First-principles data

DFT (r2SCAN) gives tetragonal TaTi2YO8 (No. 119) a density of 5.512 g/cm³, a mean distance to the nearest neighbour of 1.860 Å, a lattice constant a of 6.858 Å, a lattice constant c of 6.322 Å and a mean distance from the Y site to its 8 nearest neighbours of 2.354 Å.
DFT-PBEsol gives trigonal NbTiCN (No. 164) a lowest optical phonon at the zone centre (negative if imaginary) of 115.8 cm⁻¹, a resistivity from phonons at 300 K (in the basal plane) of 46.74 μΩ cm, a resistivity from phonons at 300 K (along c) of 61.64 μΩ cm, an electron-phonon coupling constant λ of 0.377 and an electrons' mean free path at 300 K of 4.998 nm.
vdW-DF2 predicts that 2H-VTe2 (No. 194) has an energy of formation of -0.22 eV/atom.
DFT-PBEsol predicts that MgZnTe2 (P-4m2) (+1.5% biaxial strain in the (100) plane) (remark: without LO-TO splitting) has a top optical phonon of 270 cm-1.
SevenNet-l3i5 (machine-learned potential) predicts that tetragonal Cu4Ni2Y (No. 139) has an energy of formation of -0.17 eV/atom.
DFT (r2SCAN) predicts that orthorhombic AuRhRu2Ba2B4 (No. 21) (remark: without LO-TO splitting) has a top optical phonon of 683 cm-1.
LAK gives tetragonal FeSc2Mg3 (No. 123) a density of states within about 0.2 eV of the Fermi level of 0.365 states/eV per atom.
HSEsol predicts that rhombohedral Cu2Pt3 (No. 166) has a volume of 13.6 Å³/atom.